DFT results

| Compound | Symmetry | System | Theory | Remark | Highest-frequency Γ mode without LO–TO splitting [cm-1] |
|---|---|---|---|---|---|
| HfPd6Cd | P4/mmm | - | PET-OMat-S (machine-learned potential) | without LO-TO splitting | 187 |
| tetragonal Lu2AuO2 | No. 139 | - | PBEsol | without LO-TO splitting | 567 |
| trigonal MgTlO6I | No. 149 | 16 GPa | LDA | without LO-TO splitting | 773 |
| rhombohedral Mg4HgS2Se3 | No. 160 | +2.4% [11-20]/[0001] shear strain | PBEsol | without LO-TO splitting | 376 |
| tetragonal Cs2Ba2AsSb | No. 99 | 2 GPa | r²SCAN | without LO-TO splitting | 134 |
| tetragonal Sr2FeO2F2 | No. 139 | - | HSE06 | without LO-TO splitting | 484 |
| rhombohedral Ga3AlN3P | No. 160 | - | r²SCAN | without LO-TO splitting | 603 |
| triclinic Na3InI2Cl4 | No. 2 | (001) plane strained biaxially by +2% | HSE06 | without LO-TO splitting | 219 |
| Sr2P2O7 | C2/m | - | r2SCAN+D3(BJ) | without LO-TO splitting | 1109 |
| rhombohedral MgCdS2 | No. 160 | 3 GPa | PBEsol | without LO-TO splitting | 361 |
| cubic CaLaAgGa | No. 216 | - | PBEsol | without LO-TO splitting | 171 |
| tetragonal SrAgSn3 | No. 107 | - | PBEsol | without LO-TO splitting | 178 |